Calculations on TiRuCu (I4mm) with r2SCAN-L yield a formation energy of -0.26 eV per atom. With OFR2, we obtain for ScZn2 (P6/mmm) (-2% biaxial strain in the (0001) plane) a density of states within about 0.2 eV of the Fermi level of 0.593 states/eV per atom, a mean Fermi velocity of 5.107 10⁵ m/s, an energy relative to the unstrained cell of 9.417 meV/atom and a mean in-plane stress, positive in tension of -4.666 GPa.